DFT results

a single Pd adatom at a B step (with a triangular microfacet) of Hf(0001) was studied in transition-state theory on r2SCAN+rVV10 with PBEsol's prefactor (remark: this method missed its lab check on barriers; the slab's magnetism may be an artefact), where its single-path rate of adatom descent at the step via the hopping mechanism at 25 °C equals 3.3e-12 s⁻¹, its single-path rate of adatom descent at the step via the hopping mechanism at 100 °C equals 2.1e-07 s⁻¹, its single-path rate of adatom descent at the step via the hopping mechanism at 250 °C equals 0.062 s⁻¹ and its single-path rate of adatom descent at the step via the hopping mechanism at 400 °C equals 67 s⁻¹.
a stepped Nb(110) surface with a single Zr adatom at a close-packed step was studied in transition-state theory on r2SCAN+rVV10 with PBEsol's prefactor (remark: this method missed its lab check on barriers; the slab's magnetism may be an artefact), where its single-path rate of adatom descent at the step via the hopping mechanism at 25 °C equals 1.6e-10 s⁻¹, its single-path rate of adatom descent at the step via the hopping mechanism at 100 °C equals 4.5e-06 s⁻¹, its single-path rate of adatom descent at the step via the hopping mechanism at 250 °C equals 0.52 s⁻¹ and its single-path rate of adatom descent at the step via the hopping mechanism at 400 °C equals 340 s⁻¹.
Within transition-state theory on RPBE, a single Ti adatom at a close-packed step of fcc Co(100) (remark: the same calculation in r2SCAN+rVV10 missed its lab check on barriers) is found to have a single-path rate of adatom descent at the step via the hopping mechanism at 25 °C of 0.0023 s⁻¹, a single-path rate of adatom descent at the step via the hopping mechanism at 100 °C of 2.4 s⁻¹, a single-path rate of adatom descent at the step via the hopping mechanism at 250 °C of 6900 s⁻¹ and a single-path rate of adatom descent at the step via the hopping mechanism at 400 °C of 560000 s⁻¹.
Within transition-state theory on RPBE with r2SCAN+rVV10's prefactor, an isolated Pd adatom at the A step of stepped Re(0001) (square microfacet) (remark: the same calculation in r2SCAN+rVV10 missed its lab check on barriers) is found to have a single-path rate of adatom descent at the step via the hopping mechanism at 25 °C of 150000 s⁻¹, a single-path rate of adatom descent at the step via the hopping mechanism at 100 °C of 4.4e+06 s⁻¹, a single-path rate of adatom descent at the step via the hopping mechanism at 250 °C of 2e+08 s⁻¹ and a single-path rate of adatom descent at the step via the hopping mechanism at 400 °C of 1.6e+09 s⁻¹.
Within transition-state theory on r2SCAN+rVV10, a single Fe adatom at an A step (with a square microfacet) of Ir(111) (remark: this method missed its lab check on barriers) is found to have a single-path rate of adatom descent at the step via the hopping mechanism at 25 °C of 50000 s⁻¹, a single-path rate of adatom descent at the step via the hopping mechanism at 100 °C of 1.8e+06 s⁻¹, a single-path rate of adatom descent at the step via the hopping mechanism at 250 °C of 1.1e+08 s⁻¹ and a single-path rate of adatom descent at the step via the hopping mechanism at 400 °C of 1.1e+09 s⁻¹.
Within transition-state theory on PBEsol, a single iron adatom at the B-type step edge, with its triangular microfacet, on titanium (0001) (remark: the same calculation in r2SCAN+rVV10 missed its lab check on barriers; the adatom is metastable, as it's lower once it enters or rearranges the surface; functionals disagree on its spin) is found to have a single-path rate of adatom descent at the step via the hopping mechanism at 25 °C of 8.8e-10 s⁻¹, a single-path rate of adatom descent at the step via the hopping mechanism at 100 °C of 1.8e-05 s⁻¹, a single-path rate of adatom descent at the step via the hopping mechanism at 250 °C of 1.5 s⁻¹ and a single-path rate of adatom descent at the step via the hopping mechanism at 400 °C of 800 s⁻¹.
a stepped Pt(100) surface with a single Ni adatom at a close-packed step was studied in transition-state theory on r2SCAN+rVV10 (remark: this method missed its lab check on barriers), where its single-path rate of adatom descent at the step via the hopping mechanism at 25 °C equals 1.2e-05 s⁻¹, its single-path rate of adatom descent at the step via the hopping mechanism at 100 °C equals 0.039 s⁻¹, its single-path rate of adatom descent at the step via the hopping mechanism at 250 °C equals 410 s⁻¹ and its single-path rate of adatom descent at the step via the hopping mechanism at 400 °C equals 69000 s⁻¹.
a single W adatom at a B step (with a triangular microfacet) of Ru(0001) was studied in transition-state theory on PBEsol (remark: the same calculation in r2SCAN+rVV10 missed its lab check on barriers; the adatom is metastable, as it's lower once it enters or rearranges the surface), where its single-path rate of adatom descent at the step via the hopping mechanism at 25 °C equals 6.3e-09 s⁻¹, its single-path rate of adatom descent at the step via the hopping mechanism at 100 °C equals 8.6e-05 s⁻¹, its single-path rate of adatom descent at the step via the hopping mechanism at 250 °C equals 4.5 s⁻¹ and its single-path rate of adatom descent at the step via the hopping mechanism at 400 °C equals 1800 s⁻¹.
a single iron adatom at the B-type step edge, with its triangular microfacet, on silver (111) was studied in transition-state theory on PBEsol with r2SCAN+rVV10's prefactor (remark: the same calculation in r2SCAN+rVV10 missed its lab check on barriers), where its single-path rate of adatom descent at the step via the hopping mechanism at 25 °C equals 610 s⁻¹, its single-path rate of adatom descent at the step via the hopping mechanism at 100 °C equals 52000 s⁻¹, its single-path rate of adatom descent at the step via the hopping mechanism at 250 °C equals 8.4e+06 s⁻¹ and its single-path rate of adatom descent at the step via the hopping mechanism at 400 °C equals 1.4e+08 s⁻¹.
a stepped Ni(100) surface with a single Zn adatom at a close-packed step was studied in transition-state theory on RPBE (remark: the same calculation in r2SCAN+rVV10 missed its lab check on barriers), where its single-path rate of adatom descent at the step via the hopping mechanism at 25 °C equals 53000 s⁻¹, its single-path rate of adatom descent at the step via the hopping mechanism at 100 °C equals 2.1e+06 s⁻¹, its single-path rate of adatom descent at the step via the hopping mechanism at 250 °C equals 1.3e+08 s⁻¹ and its single-path rate of adatom descent at the step via the hopping mechanism at 400 °C equals 1.4e+09 s⁻¹.
Within transition-state theory on RPBE with r2SCAN+rVV10's prefactor, a stepped Au(100) surface with a single Pt adatom at a close-packed step (remark: the same calculation in r2SCAN+rVV10 missed its lab check on barriers; the adatom is metastable, as it's lower once it enters or rearranges the surface) is found to have a single-path rate of adatom descent at the step via the hopping mechanism at 25 °C of 8.4e-09 s⁻¹, a single-path rate of adatom descent at the step via the hopping mechanism at 100 °C of 0.00011 s⁻¹, a single-path rate of adatom descent at the step via the hopping mechanism at 250 °C of 5.3 s⁻¹ and a single-path rate of adatom descent at the step via the hopping mechanism at 400 °C of 2100 s⁻¹.
a stepped Ta(110) surface with a single Pd adatom at a close-packed step was studied in transition-state theory on r2SCAN+rVV10 with PBEsol's prefactor (remark: this method missed its lab check on barriers; the program warned about an electronic state; the slab's magnetism may be an artefact), where its single-path rate of adatom descent at the step via the hopping mechanism at 25 °C equals 1.9e-08 s⁻¹, its single-path rate of adatom descent at the step via the hopping mechanism at 100 °C equals 0.00019 s⁻¹, its single-path rate of adatom descent at the step via the hopping mechanism at 250 °C equals 7.0 s⁻¹ and its single-path rate of adatom descent at the step via the hopping mechanism at 400 °C equals 2400 s⁻¹.